Simulation summary

Within LDA, a 5-monolayer WSe2 film with AbA CaC AbA CaC AbA stacking order (sites lettered from the bottom, anions in capitals) (remark: not checked against measurements) is found to have a valence band edge Ev relative to the vacuum above the top surface of -5.099 eV and a conduction band edge with respect to the vacuum level above the slab of -4.117 eV. Within LDA, 2L H-MoTe2 (parallel, AbA BcB) (at +1% biaxial strain, sites lettered from the bottom, anions in capitals) (remark: not checked against measurements) is found to have a valence band edge Ev relative to the vacuum above the top surface of -4.999 eV and a conduction band edge with respect to the vacuum level above the slab of -4.121 eV.